With PET-MAD-S 1.6 (machine-learned potential), we obtain for WMoGeSi$_3$ (space group Amm2) an atomic volume of 13.7 Å^3/atom.
With DFT (PBE), we obtain for a neutral gallium-on-aluminum antisite (Ga$_\text{Al}$) (site 2 of 2) in InGa$_2$Al$_5$N$_8$ (space group P$\bar{4}$2m) (32-atom simulation cell) an average outward movement of the atoms coordinating the defect site of 0.054 Å and a largest displacement of a host atom of 0.054 Å.
Calculations on the (0001) surface of A-type Lu2O3 (space group P-3m1) (5.7 Å film) with rSCAN yield an ionization potential of 6.79 eV.
Calculations on the (10-10) surface of NiAs-type IrSn (space group P63/mmc) (3.5 Å film) with r2SCAN meta-GGA yield a work function Φ of 4.64 eV.
Calculations on a (001)-oriented MoAl$_{12}$ surface (space group Im$\bar{3}$) (7.6 Å thin film) with DFT (PBE) yield a surface energy σ of 1.13 J/m^2.
With MACE-MPA-0 (machine-learned potential), we obtain for a neutral In interstitial in In2GaAl2P5 (space group Cm) (30-atom cell, from the pure elements) a defect formation energy of 2.74 eV.
With DFT (PBE), we obtain for iron substituting for zinc (Fe$_\text{Zn}$) in MgCdZn$_2$O$_4$ (space group Amm2) (25% Fe substitution) a unit-cell edge length a of 3.358 Å, a cell parameter along the b axis of 7.995 Å, a c lattice constant of 8.374 Å, a mean dopant-site bond length (CN = 4) of 1.989 Å and a per-atom volume change ΔV/V$_0$ of 0.178 %.
With DFT (PBE), we obtain for a (11$\bar{2}$0)-oriented Cd$_3$S$_2$Se surface (space group P3m1) (6.4 Å thin film) an electron affinity (EA) of 4.17 eV.
Calculations on antimony substituting for niobium (Sb$_\text{Nb}$) in TaNbC$_2$ (space group P$\bar{6}$m2) (1-in-8 replacement) with r2SCAN meta-GGA yield a unit-cell edge length a of 3.699 Å, a c lattice constant of 4.470 Å, a mean dopant-site bond length (CN = 5) of 2.187 Å and a per-atom volume change ΔV/V$_0$ of 1.103 %.
Calculations on Mg$_2$TiSnO$_6$ (space group R3) with DFT-LDA yield a hole effective mass (harmonic mean over directions) of 1.567 mₑ, a maximum phonon frequency at Γ (simulation cell) of 693.2 cm^-1 and an E$_{mix}$ (ref. MgSnO$_3$ and MgTiO$_3$, both R$\bar{3}$) of 29.19 meV per atom.
Calculations on a (0001)-oriented beta-Sn$_3$N$_4$ surface (space group P6$_3$/m) (8.6 Å thin film) with DFT (PBEsol) yield a ⟨d$_{NN}$⟩ of 2.011 Å, a film thickness (nucleus to nucleus) of 7.633 Å and a shortest interatomic distance of 1.955 Å.
Calculations on O substituting for F in KAuF4 (space group I4/mcm) (1 in 16) with revPBE yield a total magnetic moment per cell of 1 μB and a largest local magnetic moment (spin contribution) of 0.813 μB.